We ran r²SCAN on Be₂TiN₂ [P-3m1] and found that its theoretical bandgap energy is 0.00 eV.